## TiHf3P5 (Cm, monoclinic)
r²SCAN results
theoretical density: 7.216 g/cc
nearest-neighbor distance averaged over all atoms: 2.534 angstrom
lattice parameter a: 11.46 angstrom
cell length b: 5.163 angstrom
unit-cell edge length c: 8.082 angstrom
cell angle beta (conventional cell): 134.7 °

## NaC (Immm), Ba substituting for Na, 1 in 16
PBEsol results
substitution energy E_sub: 0.64 eV